Compound	System	Functional	Remark	Optical (+1 → 0) transition level above the o-Hf₀.₅Zr₀.₅O₂ VBM [eV]	E_relax after vertical transition (+1 → 0) [eV]	Optical (0 → +1) transition level above the o-Hf₀.₅Zr₀.₅O₂ VBM [eV]	E_relax after vertical transition (0 → +1) [eV]	Mass-weighted distortion ΔQ (+1/0) [amu^½ Å]
O vacancy close to the o-Hf₀.₅Zr₀.₅O₂(100)/a-Al₂O₃ heterointerface	0.1 Å into the orthorhombic Hf0.5Zr0.5O2 from interface 2, at a site bonded to 1 Al + 1 Hf + 1 Zr	hybrid DFT (HSE06)	one site in one model; a metastable level; this method missed its lab check; includes rebonding	5.52	1.56	2.30	1.66	7.9